First-principles data

formula  symmetry  case  functional  result
φ-AgIn$_{2}$  -  -  r²SCAN  density of states within about 0.4 eV of the Fermi energy 0.380 states/eV per atom
In3N2P  Cmc21  Ti substituting for In (site 3 of 3), 1 in 12  PBEsol  density of states within about 0.4 eV of the Fermi energy 0.139 states/eV per atom; spin polarization near the Fermi level 14.14 %; net spin magnetic moment per cell 0.418 Bohr magnetons; highest spin magnetic moment among all atomic sites 0.216 Bohr magnetons
Hf2Ti2VSe10  -  As substituting for Se (next to 1 Hf and 2 Ti) in a sheet, 10% As  LDA  density of states within about 0.4 eV of the Fermi energy 0.466 states/eV per atom; spin polarization near the Fermi level 3.25 %; net spin magnetic moment per cell 0.205 Bohr magnetons; highest spin magnetic moment among all atomic sites 0.165 Bohr magnetons
hexagonal W$_{2}$Cr$_{2}$CN$_{3}$  P-6m2  neutral C$_{\mathrm{i}}$ center, 32-atom supercell  optB88-vdW  density of states within about 0.4 eV of the Fermi energy 0.603 states/eV per atom
cubic Ti$_{3}$In  Pm-3m  neutral V$_{\mathrm{Ti}}$ center, 32-atom supercell  r²SCAN  density of states within about 0.4 eV of the Fermi energy 1.252 states/eV per atom
Ti$_{3}$C$_{2}$Si MAX phase  -  Hf$_{\mathrm{Ti}}$ center (3-fold site), on 1 of 24 sublattice sites  r²SCAN  density of states within about 0.4 eV of the Fermi energy 0.299 states/eV per atom
orthorhombic Au$_{13}$Ag$_{3}$  Amm2  neutral V$_{\mathrm{Ag}}$ center (next to 2 Ag and 10 Au), 32-atom supercell  MS0  density of states within about 0.4 eV of the Fermi energy 0.277 states/eV per atom
rhombohedral Zr$_{3}$TiIn$_{3}$Se$_{8}$  R-3m  neutral Se$_{\mathrm{Zr}}$ center, 30-atom supercell  LDA  density of states within about 0.4 eV of the Fermi energy 0.378 states/eV per atom
monoclinic Sr$_{3}$Zn$_{8}$Ga$_{3}$  C2/m  -  HSE06  density of states within about 0.4 eV of the Fermi energy 0.342 states/eV per atom
rhombohedral VRuCoSi$_{3}$  R3m  Pt$_{\mathrm{Ru}}$ center, on 1 of 4 sublattice sites  r²SCAN+SOC  density of states within about 0.4 eV of the Fermi energy 0.567 states/eV per atom
Ag1 N1 Ti2 Zr1  P4/mmm  neutral Nᵢ, calculated in a cell of 30 atoms  HSE06  density of states within about 0.4 eV of the Fermi energy 0.437 states/eV per atom
tetragonal Ir$_{5}$GaAl$_{4}$  P4/mmm  neutral V$_{\mathrm{Ir}}$ center (site 1 of 3), 40-atom supercell  r²SCAN+D3(BJ)-ATM  density of states within about 0.4 eV of the Fermi energy 0.218 states/eV per atom
Ti6RuAlC4  P-6m2  -  HSE06  density of states within about 0.4 eV of the Fermi energy 0.294 states/eV per atom
triclinic Y$_{2}$C$_{2}$Se  P-1  -  HSE06  density of states within about 0.4 eV of the Fermi energy 0.205 states/eV per atom
monoclinic TaNb$_{3}$Co$_{6}$Cu$_{2}$  Cm  neutral O$_{\mathrm{i}}$ center, 36-atom supercell  PBEsol  density of states within about 0.4 eV of the Fermi energy 1.148 states/eV per atom
hexagonal IrAl$_{3}$  P6$_{3}$/mmc  Pd$_{\mathrm{Ir}}$ center, dopant: Pd, 12.5%  vdW-DF2  density of states within about 0.4 eV of the Fermi energy 0.245 states/eV per atom
orthorhombic Ru$_{2}$Co$_{3}$NiAl$_{6}$  Pmmm  Ga$_{\mathrm{Al}}$ center (next to 6 Al, 4 Co, 2 Ni and 2 Ru), on 1 of 12 sublattice sites  HSE06  density of states within about 0.4 eV of the Fermi energy 0.261 states/eV per atom; spin polarization near the Fermi level -12.17 %; net spin magnetic moment per cell 4.718 Bohr magnetons; highest spin magnetic moment among all atomic sites 1.255 Bohr magnetons
Mn5Si3-type pentaniobium trisilicide  -  W$_{\mathrm{Si}}$ center, dopant: W, 16.7%  HISS  density of states within about 0.4 eV of the Fermi energy 0.479 states/eV per atom
delta′-niobium mononitride  P6$_{3}$/mmc  -  optB88-vdW  density of states within about 0.4 eV of the Fermi energy 0.214 states/eV per atom
tetragonal NbIr$_{2}$Rh  P4/mmm  Mo$_{\mathrm{Nb}}$ center, on 1 of 8 sublattice sites  OFR2  density of states within about 0.4 eV of the Fermi energy 0.482 states/eV per atom
monoclinic YCu$_{6}$Ga$_{6}$  C2/m  -  HSE06  density of states within about 0.4 eV of the Fermi energy 0.202 states/eV per atom
cubic RuRhZnSn  F-43m  Ag$_{\mathrm{Zn}}$ center, on 1 of 8 sublattice sites  vdW-DF-cx  density of states within about 0.4 eV of the Fermi energy 0.441 states/eV per atom
tetragonal Pt$_{2}$Pd$_{3}$  I4/mmm  -  PBEsol  density of states within about 0.4 eV of the Fermi energy 1.622 states/eV per atom
tetragonal Pd$_{15}$AgSn$_{4}$  P4/mmm  Bi$_{\mathrm{Sn}}$ center (site 2 of 2), on 1 of 8 sublattice sites  PBEsol  density of states within about 0.4 eV of the Fermi energy 0.611 states/eV per atom